Compound & Space group & Functional & Result \\
\hline
Ga$_3$InPSb$_3$ & Amm2 & r2SCAN & a 4.301 Å; lattice parameter b 8.570 Å; c 12.15 Å; volumetric mass density 5.340 g cm⁻³; mean distance to the closest neighbouring atom 2.536 Å; shortest Sb–neighbor distance in the first coordination shell 2.606 Å \\
GaIn$_3$S$_3$Te & Pm & MS-PBEl & conduction-band effective mass 0.38 mₑ \\